Computed values

Within r²SCAN, the (100) surface plane of melilite-type strontium zinc silicate (top layer O, then Sr, from the bulk band edges) is found to have a valence band maximum below the vacuum level of 6.95 eV.

Within HSE06, La vacancy in La2MgPtO6 (P21/c) is found to have a transition level ε(2-/3-) measured from the VBM of 0.79 eV and a transition level ε(2-/3-) measured down from the CBM of 3.11 eV.